First-principles data

crystal	symmetry	functional	result	experiment
Zn9AgCo2	No. 123	r2SCAN	DOS(E_F) 0.27 per eV per atom	-
Pd8BaO16	No. 7	r2SCAN	average Bader charge of Ba 1.72 e; average Bader charge of Pd 1.46 e; average Bader charge of O -0.84 e	-
C16H16BFeP	No. 2	r2SCAN + SOC	spin splitting of the valence band 0.00 meV; valence-band spin-splitting strength α_v 0.00 eV Å; spin-splitting energy ΔE (CB) 0.00 meV; coefficient α of the linear-in-k spin splitting in the conduction band 0.00 eV Å	-
Ga5Co	No. 140	r2SCAN	average Bader charge of Co -0.52 e; average Bader charge of Ga 0.10 e	-
SrCaSe2	P4/nmm	r2SCAN+rVV10	EFG tensor eigenvalue V_zz for Sr 1.60 ×10²¹ V/m²; EFG asymmetry parameter η at the Sr site 0.00; Sr NQCC (absolute value) 11.8 MHz; highest nuclear quadrupole resonance frequency of strontium 1.96 MHz; EFG tensor eigenvalue V_zz for Ca -0.99 ×10²¹ V/m²; EFG asymmetry parameter η at the Ca site 0.00	-
Na2Pu2O7	C2/m	r2SCAN	c-axis hole mass m_h,c 1.9 m_0; effective hole mass parallel to b 3.9 m_0	-
Ag3Pd2Ca3	No. 189	r2SCAN	number of electrons in occupied 4d states per Pd atom 9.7; occupied Pd 4d band center relative to the Fermi level -2.76 eV; number of electrons in occupied 4d states per Ag atom 9.9; occupied Ag 4d band center relative to the Fermi level -4.90 eV	-
Ni3Si2	No. 62	r2SCAN	ΔE_f -0.5 eV atom⁻¹	Ni3Si2 (orthorhombic, Cmc21): formation enthalpy = -224 kJ/mol (298 K)
PtNi3V	No. 8	r2SCAN	EFG tensor eigenvalue V_zz for V 0.80 ×10²¹ V/m²; EFG asymmetry parameter η at the V site 0.83; V NQCC (absolute value) 1.01 MHz; highest nuclear quadrupole resonance frequency of vanadium 0.200 MHz	-
In4CrBr7	C2/m	r2SCAN+U+rVV10	total magnetic moment per atom 0.3 μ_B/atom	-
FeCr2Ge	No. 40	r2SCAN	total magnetic moment per atom 0.0 μ_B/atom	-
Al3CuPd	No. 156	r2SCAN	worst-axis resistivity scaling figure of merit ρ_0 × λ 19.1 ×10⁻¹⁶ Ω m²	-